Formula & Theory & d(Ti–O) at the transition state for the bond being cleaved [Å] & ν_imag of the transition state (magnitude, slab frozen) [cm⁻¹] & q_ads(TS), net Bader charge [e] & ZPE difference between transition state and initial state [eV] \\
\hline
the reaction Ti(CH3CH(CH3)O)(CH3C(CH3)O)* → Ti(CH3CH(CH3)O)* + CH3C(CH3)O* on N/Ti-terminated TiN(100) & rev-vdW-DF2 & 3.57 & 52 & 0.22 & -0.03 \\